Calculated properties

GaMg₂Li (Fm-3m) was studied in r²SCAN, where its computed band gap equals 0.00 eV.